Simulation summary

## Ti diffusion along the Σ19 (331)[1-10] symmetric tilt grain boundary in fcc Al
GGA-PBEsol results
remark: the same calculation in r2SCAN missed its lab check
segregation energy from its most stable site in bulk Al (negative if bound): -0.03 eV